First-principles data

| compound | symmetry | system | method | remark | result | experimental value |
|---|---|---|---|---|---|---|
| FePtPdNi | R3m | -1% biaxial strain in the (10-10) plane | DFT (PBEsol) | - | out-of-plane strain normal to (10-10) 0.887 % | - |
| ScY2AlN4 | Cmmm, no. 65 | - | DFT (PBEsol) | - | density 5.117 g/cm^3; ⟨dNN⟩ 2.222 Å; lattice parameter along the a axis 6.504 Å; lattice parameter b 9.401 Å; c-axis lattice parameter 3.246 Å; ⟨d⟩ from the Y site to its 6 NNs 2.320 Å | - |
| GaYN2 | P-4m2, no. 115 | - | PBE+D3(BJ) | - | formation energy -0.85 eV atom⁻¹ | - |
| ZrMoN2 | P-6m2 | at 2.5 GPa | PET-OMat-S (machine-learned potential) | - | atomic volume 10.8 Å^3/atom | - |
| TaNbN2 | Pmm2 | - | PET-OMat-S (machine-learned potential) | without LO-TO splitting | highest optical phonon frequency at Γ 569 cm^-1 | - |
| ordered W0.5Mo0.5N | P-6m2, no. 187 | (0001) in-plane biaxial strain of -2% | DFT (PBE) | - | atomic volume 10.0 Å^3/atom | - |
| HfTa2C2Si | P-3m1, no. 164 | - | DFT (PBE) | - | DOS near EF (about ±0.2 eV) 0.594 states/eV per atom | - |
| Sc3LaN | Pm-3m, no. 221 | - | DFT-LDA | - | atomic volume 18.7 Å^3/atom | - |
| In3Sb3P4As2 | Cm, no. 8 | - | DFT (PBEsol) | - | DOS near EF (about ±0.4 eV) 0.219 states/eV per atom | - |
| rutile GeO2 | P42/mnm | +2% uniaxial strain along [100], other dimensions held | DFT-LDA | - | calculated Eg 1.78 eV | unstrained GeO2 (rutile, P42/mnm): optical gap = 5.35 eV (direct-allowed transition) |
| Cu2Ti3TeP6O24 | R3, no. 146 | (0001) in-plane biaxial strain of +1.5% | r2SCAN meta-GGA | - | lattice parameter along the a axis 8.793 Å; c-axis lattice parameter 20.81 Å; density 3.462 g/cm^3; ⟨dNN⟩ 1.623 Å; shortest center-to-vertex distance in the Cu coordination polyhedron 2.206 Å; longest Cu–neighbour distance in the first coordination sphere 2.369 Å | - |
| CaAgGaSb2 | P3m1 | - | MACE-MPA-0 (machine-learned potential) | - | atomic volume 27.9 Å^3/atom | - |
| Ga2PAs | P3m1 | - | MS2 | - | atomic volume 21.8 Å^3/atom | - |
| W2Hf2S3Te5 | Pm, no. 6 | - | rev-vdW-DF2 | - | atomic volume 24.1 Å^3/atom | - |
| K4AgAuSbAs | Cm, no. 8 | (001) in-plane biaxial strain of -0.75% | DFT (PBEsol) | - | calculated direct band gap 1.107 eV | - |
| Cs2AgSbCl6 (cesium silver antimony chloride) | P4/mmm, no. 123 | - | PET-MAD-S 1.6 (machine-learned potential) | - | formation energy -1.49 eV atom⁻¹ | - |